First-principles data

When the F-43m ZnTe host with lithium incorporated at 3.12% of the zinc lattice positions (5.6×10²⁰ cm⁻³) (without spin-orbit coupling, r2SCAN+rVV10 cell size and shape kept as before doping, periodically spaced neutral dopants) is calculated with LAK on r2SCAN geometries (remark: not checked against measurements), the Ω_cell × rms hole–dopant matrix element M_kk′ for k and k′ 0.52 Å⁻¹ apart at 0.21 eV from the band edge is 26 eV Å³.